Calculated properties

LiCd2GaS4 in I-4, +4.5% biaxial strain in the (001) plane, other dimensions held / HSE06 hybrid DFT / electron effective mass: 0.22 m₀
TaNbN2 in Pc / LMBJ / electron effective mass: 0.49 m₀
YSc4N5 in R-3m / r2SCAN meta-GGA / electron effective mass: 0.23 m₀
alpha-lithium iodate, +2% uniaxial strain along [0001], other dimensions held / DFT (PBEsol) / electron effective mass: 0.77 m₀
SrMoS4 in I4_1/amd, +3% biaxial strain in the (001) plane / HSE06 hybrid DFT / electron effective mass: 0.63 m₀
rock-salt RbF in Fm-3m / TASK / electron effective mass: 0.51 m₀
Ba3SnO4 in Pmm2 / DFT (PBEsol) / electron effective mass: 0.48 m₀
CaHfSiGeO7 in P1 / DFT (PBEsol) / electron effective mass: 0.50 m₀
C7H4BrNS in P21 / MS1 / electron effective mass: 2.70 m₀
silver orthotellurate in R-3 / r2SCAN meta-GGA / electron effective mass: 0.56 m₀
C5H9NO6S in P-1, +3% uniaxial strain along [001], other dimensions held / HSE06+D3 (remark: doubtful) / electron effective mass: 4.23 m₀
scandium nitride in P4_2/mnm, on the lattice of GaN / HSEsol / electron effective mass: 0.45 m₀
Pb2AlNbO6 in Fm-3m / revTPSS (remark: doubtful) / electron effective mass: 0.60 m₀
SrCdS2O8 in R-3, on the lattice of SrMgS2O8 / DFT (PBEsol) / electron effective mass: 0.57 m₀
SnGe5SeTe5 in Cm / r2SCAN meta-GGA (remark: doubtful) / electron effective mass: 0.18 m₀
Cd4ZnSeTe4 in Cm / r2SCAN meta-GGA / electron effective mass: 0.09 m₀
orthorhombic beryllium silicon nitride in Pna2_1, +1.5% biaxial strain in the (001) plane, other dimensions held / HSE06 hybrid DFT / electron effective mass: 0.46 m₀
Li3PSe4 in Pmn21 / r2SCAN meta-GGA (remark: doubtful) / electron effective mass: 0.70 m₀
C10H6S2 in P-1, at 1.5 GPa / HSE06+D3 / electron effective mass: 1.27 m₀
C2As2F12N2Te4 in P21/c / DFT-LDA (remark: doubtful) / electron effective mass: 2.98 m₀
calcium titanate in Amm2 / MGGAC / electron effective mass: 0.78 m₀
sodium aurate in Cmcm, +1% uniaxial strain along [010] / r2SCAN meta-GGA / electron effective mass: 0.76 m₀
C10H16N2S2 in P-1, at 1 GPa / r²SCAN+D3(BJ) (remark: doubtful) / electron effective mass: 2.25 m₀
MgAl2SiO6 in R-3 / TASK / electron effective mass: 0.43 m₀
CS14 in R-3m, at 3 GPa / DFT-LDA / electron effective mass: 0.49 m₀
Ga2SeTe2 in Imm2 / TASK (remark: doubtful) / electron effective mass: 0.33 m₀
3R-copper aluminum oxide / DFT-LDA / electron effective mass: 0.73 m₀
CIN in R3m / rVV10 / electron effective mass: 0.92 m₀
C4H6N4O3S2 in P-1, at 1 GPa / DFT-LDA / electron effective mass: 2.92 m₀
Cs2TlCl5 in I4mm, -1.5% uniaxial strain along [110] / HSE06 hybrid DFT / electron effective mass: 0.71 m₀
SnGe2O6 in P-31m / DFT-LDA / electron effective mass: 0.21 m₀
Na3Ba3Sb2Bi in P-62m / r2SCAN meta-GGA / electron effective mass: 0.25 m₀